Computed values

formula	symmetry	system	functional	remark	result
MoO$_3$-II	P2$_1$/m, no. 11	O$_{\mathrm{i}}$	r2SCAN+rVV10 with HSE06 band edges	-	number of unpaired electrons (q = +1) 1; number of unpaired electrons (q = 0) 0.00; number of unpaired electrons (q = -2) 0.00
CrLa$_2$O$_6$(001) surface	C2/c, no. 15	top layer LaO, then O	r2SCAN meta-GGA	-	calculated surface band gap 2.04 eV
Nb$_2$TaO$_6$	P4$_2$/mnm, no. 136	Nb/Ta site exchange, charge: 0	r2SCAN meta-GGA	-	formation energy of a pair of neighbouring anti-site defects -0.28 eV
Lu2Cu(SO4)2(TeO3)2	P-1	(01-1) surface, ending in O over O, half a plane of S, O, O and Lu	r2SCAN meta-GGA	-	surface formation energy 0.51 J/m²
Ga4SnO7	Pmn21	Cr on Ga's site, site 4b at 0.24 0.68 0.02	r2SCAN with HSE06 band edges	further charges may be stable	charge-state transition level (+1/+2) referenced to the VBM 0.38 eV; charge-state transition level (+1/+2) under the CBM 3.52 eV; charge-state transition level (0/+1) referenced to the VBM 1.56 eV; charge-state transition level (0/+1) under the CBM 2.34 eV; charge-state transition level (-1/0) referenced to the VBM 3.68 eV; charge-state transition level (-1/0) under the CBM 0.22 eV
Y2Cu2In	P4/mbm	(110) surface, ending in half a plane of In over Y	r2SCAN meta-GGA	-	work function 3.85 eV
SnI$_4$O$_{12}$	P$\bar{1}$, no. 2	Cr$_{\mathrm{Sn}}$, chemical potentials set by the host's decomposition products	r2SCAN+rVV10 with HSE06 band edges	-	defect formation energy at mid-gap 0.10 eV
orthorhombic BiSbSe$_3$	-	Tb$_{\mathrm{Bi}}$, growth conditions giving the lowest defect formation energy	r2SCAN+rVV10 with HSE06 band edges	-	formation energy E$_f$ of the defect with charge +2 for a Fermi level at the top of the valence band -0.55 eV; formation energy E$_f$ of the defect with charge +1 for a Fermi level at the top of the valence band 0.26 eV; formation energy E$_f$ of the defect with charge 0 for a Fermi level at the top of the valence band 0.24 eV; formation energy E$_f$ of the defect with charge -1 for a Fermi level at the top of the valence band 1.88 eV; formation energy E$_f$ of the defect with charge -2 for a Fermi level at the top of the valence band 3.05 eV
Ru$_3$Ta(110) surface	Pm$\bar{3}$m, no. 221	top layer half a layer of Ru, then TaRu	r2SCAN meta-GGA	-	outward displacement of the outermost Ru atoms relative to the slab centre -0.17 Å
zinc-blende ZnS	-	Sb$_{\mathrm{S}}$	DD-RSH-CAM	-	ZPL position for electron capture by a center of charge 0 2.23 eV; lattice reorganization energy λ (e⁻ capture, initial q = 0) 0.51 eV; average phonon energy ⟨ħω⟩ for electron trapping at a defect of charge 0 29 meV; HR factor S, lower limit (e⁻ capture, charge state 0) 17.4; classical electron capture barrier ΔE$_b$ (initial charge 0) 1.45 eV; luminescence band maximum for radiative capture of an electron by the defect with charge 0 1.72 eV
Ba2IrPtIn4	Amm2	(100) surface, ending in In over BaPt	r2SCAN meta-GGA	-	work function 3.79 eV
O3-RhNaO$_2$	R$\bar{3}$m, no. 166	Ca$_{\mathrm{Na}}$	r2SCAN with HSE06 band edges	further charges may be stable	charge-state transition level (0/+1) referenced to the VBM 2.49 eV; charge-state transition level (0/+1) under the CBM 0.73 eV
Cu$_2$Zn$_{0.125}$Mg$_{0.875}$SiS$_4$	Pmn2$_1$, no. 31	configurationally random alloy	HSE06 hybrid DFT	-	calculated VBM–CBM gap 2.98 eV
ScLu$_3$O$_6$	R$\bar{3}$, no. 148	F$_{\mathrm{O}}$, at (0.03, 0.21, 0.4), Wyckoff 18f, defect E$_{form}$ minimized over allowed chemical potentials	r2SCAN with HSE06 band edges	-	defect formation energy at mid-gap -1.20 eV
HfSiO4	I41/amd	Al on Si's site next to Ti on Hf's site	HSE06 hybrid DFT	-	charge-state transition level (-2/-1) referenced to the VBM 4.33 eV; charge-state transition level (-2/-1) under the CBM 2.91 eV; charge-state transition level (-3/-2) referenced to the VBM 6.77 eV; charge-state transition level (-3/-2) under the CBM 0.47 eV
ilmenite-type CdGeO$_3$(10$\bar{1}$1) surface	-	top layer O, then Ge	r2SCAN meta-GGA	-	energy of filled surface states above the top of the valence band 0.15 eV; mean tensile surface stress (τ$_{11}$ + τ$_{22}$)/2 0.5 N/m